Simulation summary

Calculations on CsLaO2 [P63/mmc] with DFT-r2SCAN yield a density of 5.96 g/cm³, an energy above competing phases of -75 meV/atom and a cohesive energy of 5.37 eV/atom.
With r²SCAN+rVV10, we obtain for RbScCl4 [Cmcm] a volume of 29.2 Å³ per atom.
Calculations on InZr2NS2 [R-3m] with r²SCAN+rVV10 yield a share of sunlight that a flat surface absorbs of 42 %, a plasmonic quality −ε1/ε2 at 633 nm of 0.00, a reflectance at 633 nm of 61 %, a transmittance of daylight through a film 10 nm thick of 42 % and a contrast of the reflectance between polarisations at 633 nm of 26 points.
With r²SCAN with independent particles and HSE06's gap, where absorption reaches 1 per μm, we obtain for CaIn2P2 [P63/mmc] (gap: HSE06, wavelength: 589, thickness: 500) (remark: by direct transitions alone, 0.38 eV above the indirect gap) a photon energy at which absorption reaches 1 per μm of 1.50 eV.
Calculations on NaBaGe3Te [Cmcm] with r²SCAN+rVV10 yield a formation energy of -0.59 eV per atom.
Calculations on HgNiS2 [P21/c] with r²SCAN, of the electrons alone, at long wavelengths yield a birefringence of 0.363 and a refractive index of 3.760.
Calculations on MgHg3F6 [R32] with DD-r²SCANH with spin-orbit coupling yield an excess of the least direct gap over the band gap by DD-r2SCANH of 0.26 eV.
Calculations on BiThO3(IO3) [Pc] with r²SCAN+D4 yield a magnetic moment of 0.00 μB per atom.
Calculations on Ti6BeTe2 [P-62m] with DFT-r2SCAN yield a density of 5.90 g/cm³, an energy above competing phases of -30 meV/atom, a cohesive energy of 4.51 eV/atom and a states at Fermi level of 0.51 per eV per atom.
Calculations on Ca2Pd3Ge4 [Cmce] with DFT-r2SCAN yield a density of 6.94 g/cm³, an energy above competing phases of 93 meV/atom, a cohesive energy of 4.17 eV/atom and a states at Fermi level of 0.45 per eV per atom.
Calculations on KTl2BiCl6 [R-3] with r²SCAN+rVV10 yield a magnetic moment of 0.00 μB per atom.
Calculations on HfOCl2 [Immm] with r²SCAN+rVV10 yield a formation energy of -2.63 eV per atom.
With DFT-r2SCAN, we obtain for NaMgAl(CN2)F4 [Pnma] a calculated least direct gap of 4.96 eV.
Calculations on CaPrCo2O6 [R32] with DFT-r2SCAN (remark: 4f moments left out) yield a magnetic moment of 0.50 μB per atom.
With PBEsol, for the best-conducting or the mean polarisation, we obtain for MoSi [Pm-3m] (wavelength: 633, thickness: 10) an energy of the lowest plasmon for the best-conducting or the mean polarisation of 2.93 eV.
Calculations on RbSiH3 [P21/m] with G₀W₀@r²SCAN (with r²SCAN's spin-orbit coupling added) yield a calculated least direct gap by G0W0 with spin-orbit coupling of 4.13 eV and a calculated excess of the least direct gap over the band gap by G0W0 with spin-orbit coupling of 0.28 eV.
With r²SCAN+rVV10, we obtain for Na4SnS4 [P-421c] a lowest optical vibration at Γ of 58 cm⁻¹, a highest vibration at Γ, with the longitudinal shift of 371 cm⁻¹ and a polar coupling factor 1/ε∞ − 1/ε0 of 0.1277.
With DFT-HSE06, we obtain for RbTa(AsO4)2 [P-3m1] a formation energy of -1.89 eV per atom.
Calculations on Zr5Pb3O [P63/mcm] with phonons alone in PBEsol, at 300 K yield a mean free path of electrons at 300 K of 3.9 nm.
Calculations on CaMgAg2 [Fm-3m] with DFT-r2SCAN yield a formation energy of -0.22 eV per atom.
With DFT-r2SCAN, we obtain for Zn4Ga4Mo3O16 [P63mc] a formation energy of -1.96 eV per atom.
With DFT-r2SCAN, we obtain for CuWO2(AsO4) [Pnma] a volume of 14.4 Å³ per atom.
With DFT-r2SCAN, we obtain for ScTiTaO6 [C2/m] (remark: without LO-TO splitting) a highest zone-center phonon of 841 cm⁻¹.
With DFT-PBE, we obtain for Pt3B2 [R-3c] a volume of 12.5 Å³ per atom.
With rev-vdW-DF2, we obtain for CsAuCl3 [P4/mbm] a magnetic moment of 0.00 μB per atom.
With DFT-r2SCAN, we obtain for Li5Nd9Ti16O48 [Pm] a static dielectric constant of 49.6.
Calculations on Li5NiCuSi2 [P3m1] with DFT-r2SCAN yield a volume of 12.3 Å³ per atom.
Calculations on Cs2AgBiCl6 double perovskite [Fm-3m] with DFT-r2SCAN yield a hole mass in the heaviest direction of 0.49 mₑ, a holes' distance to the next band at their edge of 0.72 eV, an electrons' least distance to the next band, among the states near their edge of 1.70 eV, a holes' least distance to the next band, among the states near their edge of 0.62 eV, a distance from the electrons' edge to the other spin's of 0.00 eV and a distance from the holes' edge to the other spin's of 0.00 eV.
Calculations on Li7Ge2 [Cmmm] with DFT-r2SCAN yield a density of 2.38 g/cm³, an energy above competing phases of 19 meV/atom, a cohesive energy of 2.43 eV/atom and a states at Fermi level of 0.11 per eV per atom. As measured, it has a density of 2.25 g/cm³.
With DFT-r2SCAN, we obtain for ScCuBe4 [F-43m] a volume of 11.0 Å³ per atom.
Calculations on SnOsSe [Pmn21] with r²SCAN+rVV10 yield a volume of 19.6 Å³ per atom.
Calculations on Ho2AlSn2 [P4/mbm] with a learned potential, at 300 K with vibrations, on a structure that the potential relaxed and DFT didn't yield a volume at 300 K with vibrations by a learned potential of 24.63 Å³ per atom.